formula; symmetry; method; remark; result
Cu11Mn13O32; C2/m; r2SCAN+U; -; magnetic moment per atom 0.68 μB/atom
S2Sc4Tl; No. 63; r2SCAN+rVV10; -; E_f -1.42 eV atom⁻¹
BNi3Sr; No. 74; r2SCAN+rVV10; -; "crystallographic density D_x 6.30 g cm⁻³; formation energy ΔE_cp relative to the most competing phases 32 meV per atom; cohesive energy per atom 4.79 eV atom⁻¹; density of states at the Fermi energy 0.38 per eV per atom"
GaS3Tm; No. 40; r2SCAN+rVV10; -; "crystallographic density D_x 4.52 g cm⁻³; formation energy ΔE_cp relative to the most competing phases 40 meV per atom"
BaLa5Te8; No. 82; DFT (PBEsol); -; "shear modulus μ 29 GPa; Young's modulus E 73 GPa"
CdTeY2; No. 63; r2SCAN meta-GGA; the magnetic order is undecided; magnetic moment per atom 0.05 μB/atom
PtC2O4N3H8Cl2; No. 2; r2SCAN+rVV10; -; E_f -0.57 eV atom⁻¹
BeTe4Zn3; No. 215; r2SCAN+rVV10; -; magnetic moment per atom 0.00 μB/atom